Formula & Case & Functional & Remark & Result \\
\hline
Si(100)-(2×1) surface with every surface dimer terminated by one Cl per atom & etch step Cl(g) → Cl (on the site's own Si), with the surface's Ge-Si (the named bond) parted (the first reaction of Cl• near the Si-Ge back bond of (*Ge)(*Si)SiCl2; once the site has reacted with 1 Cl2; Ge in place of one of the site's Si neighbours), 1.18 nm² cell & transition-state theory on HSE06-D3(BJ)//r2SCAN+rVV10 with a ωB97M-V cluster correction & r2SCAN+rVV10 missed its lab check on barriers; another bond may react more easily; includes the strain of a crowded layer; semilocal DFT tends to lower or remove radicals' barriers; the path was followed in a higher electronic state; the saddle may be that of another motion & base-10 logarithm of the forward rate constant in s⁻¹ at 25 °C, with the adsorbed state as the initial state 11.2; base-10 logarithm of the forward rate constant in s⁻¹ at 250 °C, with the adsorbed state as the initial state 11.6 \\
Si(001)-(2×1) with all other surface sites capped by H & reaction F* + H* → HF(g) (recombinative desorption) at neighbouring atoms of two dimers in one row (Ge-F and Ge-H), 2.36 nm² cell & transition-state theory on HSE06-D3(BJ)//r2SCAN+rVV10 with a ωB97M-V cluster correction & r2SCAN+rVV10 missed its lab check on barriers; a state with two lone dangling bonds may have a lower, spin-polarized form; the products lie above the transition state & log10 of the rate constant in s⁻¹ at 400 °C -1.7; log10 of the rate constant in s⁻¹ at 600 °C 1.7; log10 of the rate constant in s⁻¹ at 800 °C 3.8; log10 of the rate constant in s⁻¹ at 1000 °C 5.3 \\
β-Si3N4(0001) with 6.0 NH2 and 6.0 NH per nm² & reaction N-H* + MoF6 → N-MoF5* + HF (first ligand exchange), 1.50 nm² cell & transition-state theory on rev-vdW-DF2//r2SCAN+rVV10 & r2SCAN+rVV10 missed its lab check on barriers; a lower path may exist & base-10 logarithm of the rate constant (s⁻¹) at 300 °C, with the adsorbed state as the initial state 5.2; base-10 logarithm of the rate constant (s⁻¹) at 400 °C, with the adsorbed state as the initial state 6.3 \\
α-cristobalite SiO$_{2}$(101) terminated by 4.9 non-geminal single silanol groups per nm² & reaction O-H* + Cu(dmap)2 → O-Cu(dmap)* + Hdmap (first ligand exchange; dmap = 1-dimethylamino-2-propoxo), 1.63 nm² cell & transition-state theory on rev-vdW-DF2//r2SCAN+rVV10 & r2SCAN+rVV10 missed its lab check on barriers; the products lie above the transition state & base-10 logarithm of the rate constant (s⁻¹) at 100 °C, with the adsorbed state as the initial state 12.0 \\
otherwise hydrogen-covered (000-1) face of 4H-SiC with bilayer steps & reaction SiCl3CH3(g) → SiCl2CH3* + Cl* (dissociative adsorption) at two neighbouring atoms of a step's edge (bare Si and bare Si), 2.62 nm² cell & transition-state theory on r2SCAN+rVV10 & this method missed its lab check on barriers; a barrierless path may exist; a higher saddle may lie on the way; a spin crossing wasn't calculated; a structure isn't fully relaxed & base-10 logarithm of the rate constant (s⁻¹) at 1100 °C, with the adsorbed state as the initial state 10.9 \\